First-principles data

CsKO8Br2 [R-3m] | mTASK | calculated energy gap 6.10 eV
Cd4AlGa3As4S4 [R3m] | GGA-PBEsol | calculated energy gap 0.69 eV
monoclinic SnHfSe4 [P21/m, monoclinic], ultrathin sheet, 1-layer | r2SCAN+D3(BJ) | calculated energy gap 0.97 eV
CsRbAg6Te4 [C2/m] | DFT-LDA | calculated energy gap 1.86 eV
HfO2 [Pmn21], (100) surface, 6.8 Å film | MS1 | calculated energy gap 4.03 eV [measured: HfO2 (phase not stated): band gap = 5.6 eV (approximate, gate dielectric)]
hexagonal SnPt3 [P63/mmc, hexagonal], (0001)-oriented surface, thickness t = 4.6 Å | HSE12s | calculated energy gap 0.00 eV
orthorhombic Sc2SbSe [Pnma, orthorhombic], (0 0 1)-oriented surface, thickness t = 6.7 Å | optB88-vdW | calculated energy gap 0.00 eV
tetragonal NiIrSr2O6 [I4/m, tetragonal], (1 0 0)-oriented surface, thickness t = 8.2 Å | HSE (remark: doubtful) | calculated energy gap 0.38 eV